First-principles data

CAM-B3LYP gives MnBeZn2O4 [I-42m, No. 121] a net magnetization of 0.62 Bohr magnetons per atom.